Simulation summary

When Al on Y's site next to Ge on Y's site in cubic Y2O3 in Ia-3 (charge +1, on the Y site with 6 O at 2.28 Å and the Y site with 6 O at 2.25 to 2.33 Å, atom: Al with 5 O at 1.84 to 2.05 Å, part of the defect) is calculated with r²SCAN ΔSCF (remark: such values missed their lab check, which had only other elements), the Al 2p core-level shift with respect to Al_Y in the 0 charge state is 0.20 eV, the Al 2p initial-state CLS vs. Al_Y (q = 0) is 0.27 eV and the final-state relaxation contribution to the Al 2p BE shift (reference: Al on the Y sublattice at charge 0) is -0.07 eV. When an Al atom (bonded to 3 O at 1.75 to 1.77 Å and 1 H at 1.75 Å; bonded to the added H; 0.5 Å into the amorphous Al2O3 from the interface) at an O vacancy with added H (charge +1; 0.9 Å into the amorphous Al2O3 from the interface) in a stack of β-phase Ga2O3(-201) with an amorphous Al2O3 overlayer is calculated with r²SCAN ΔSCF on HSE06 geometries (remark: atoms' shifts narrowly missed their lab check; one small model of the interface; the glass has partly ordered; the frozen core made Al's shifts 12% off in test molecules), the ΔBE(Al 2p) vs. the interior mean of defect-free amorphous Al2O3 is 0.66 eV. We ran PBEsol ΔSCF on HSE06 geometries on an Al atom (bonded to 4 O at 1.74 to 1.85 Å; 3.2 Å from the defect's centre; 1.0 Å into the amorphous Al2O3 from the interface) at an O vacancy with added H (charge +3; 0.4 Å into the amorphous InGaZnO4 from the interface) in a stack of amorphous Al2O3 film on amorphous InGaZnO4 (remark: atoms' shifts narrowly missed their lab check; one small model of the interface; includes a wider rearrangement of the stack; an unsure alignment; atoms move off their sites; the passivant doesn't stay bonded at the defect; the frozen core made Al's shifts 12% off in test molecules) and found that its Al 2p chemical shift relative to the same atom in the absence of the defect is 1.47 eV, its initial-state term of ΔE_B(Al 2p) relative to the same atom in the defect-free model is 1.47 eV and its core-hole screening contribution to the Al 2p shift with respect to the same atom in the absence of the defect is 0.00 eV. When an Al atom (bonded to 3 O at 1.74 to 1.80 Å and 1 N at 1.80 Å; bonded to the added N; 0.4 Å into the amorphous Al2O3 from the interface) at an O vacancy with added N (charge -1; 0.1 Å into the amorphous In3GaZn2O8 from the interface) in a stack of amorphous Al2O3 film on amorphous In3GaZn2O8 is calculated with PBEsol ΔSCF on HSE06 geometries (remark: atoms' shifts narrowly missed their lab check; one small model of the interface; the frozen core made Al's shifts 12% off in test molecules), the Al 2p chemical shift relative to the same atom in the absence of the defect is -0.64 eV, the initial-state term of ΔE_B(Al 2p) relative to the same atom in the defect-free model is -0.48 eV and the core-hole screening contribution to the Al 2p shift with respect to the same atom in the absence of the defect is -0.16 eV. We ran PBEsol ΔSCF on r²SCAN geometries on a defect pair of an arsenic monovacancy and substitutional carbon on the arsenic site (V(As)–C(As)) in AlAs (aluminium arsenide) (charge 0, atom: Al with 1 C at 1.95 Å and 2 As at 2.46 Å, 1.9 Å from the defect) (remark: such values missed their lab check, which had only other elements; one k-point can split like atoms by about 0.3 eV) and found that its ΔE_B(Al 2p) relative to the perfect crystal is 0.45 eV. We ran LAK ΔSCF on r²SCAN geometries on an Al atom (bonded to 1 F at 1.95 Å and 8 Ti at 2.72 to 3.19 Å; bonded to the added F; in the electrode's outer plane) at F on O's site (1.8 Å into the amorphous HfO2 from the electrode's outer plane) in a stack of amorphous HfO2 between Ti3AlC(001) electrodes (remark: atoms' shifts narrowly missed their lab check; one small model of the interface; the stack's own moments are left out; the frozen core made Al's shifts 12% off in test molecules) and found that its Al 2p chemical shift relative to the same atom in the absence of the defect is 0.12 eV. We ran PBEsol ΔSCF on r²SCAN geometries on a defect pair of substitutional aluminum on the lanthanum site and substitutional aluminum on the lanthanum site (Al(La)–Al(La)) in A-type lanthanum sesquioxide (charge 0, atom: Al with 4 O at 1.77 to 1.86 Å and 1 Al at 2.65 Å, part of the defect) (remark: such values missed their lab check, which had only other elements) and found that its Al 2p core-level shift with respect to Al_La in the 0 charge state is 0.33 eV. We ran r²SCAN ΔSCF on HSE06 geometries on an Al atom (bonded to 5 O at 1.79 to 1.90 Å; 2.3 Å from the defect's centre; 0.8 Å into the amorphous Al2O3 from the interface) at an O vacancy (charge -1; spin moment 1 μB; at the interface) in a stack of o-Hf0.5Zr0.5O2(100)/a-Al2O3 heterostructure (remark: atoms' shifts narrowly missed their lab check; one small model of the interface; the alloy is an ordered stand-in; the mean of any spin-split line; the frozen core made Al's shifts 12% off in test molecules) and found that its ΔBE(Al 2p) vs. the interior mean of defect-free amorphous Al2O3 is -0.86 eV. We ran PBEsol ΔSCF on r²SCAN geometries on a defect pair of an oxygen monovacancy and substitutional aluminum on the titanium site (V(O)–Al(Ti)) in tetragonal strontium titanium trioxide (charge +1, on the O site with 2 Ti at 1.96 Å and 4 Sr at 2.76 Å, atom: Al with 5 O at 1.78 to 1.90 Å, part of the defect) (remark: such values missed their lab check, which had only other elements) and found that its Al 2p core-level shift with respect to Al_Ti in the -1 charge state is 0.01 eV. When an Al atom (bonded to 4 O at 1.75 to 1.78 Å; 2.2 Å from the defect's centre; 4.4 Å into the amorphous Al2O3 from the interface at the Ga face (0001) of Al0.25Ga0.75N) at interstitial H (charge +1; 4.9 Å into the amorphous Al2O3 from the interface at the N face (000-1) of Al0.25Ga0.75N) in a stack of Al2O3/Al0.25Ga0.75N(0001) stack is calculated with r²SCAN ΔSCF on HSE06 geometries (remark: atoms' shifts narrowly missed their lab check; one small model of the interface; the glass has partly ordered; the frozen core made Al's shifts 12% off in test molecules; includes this model's interface dipole), the Al 2p core-level shift relative to the mean binding energy inside defect-free Al0.25Ga0.75N is 1.82 eV.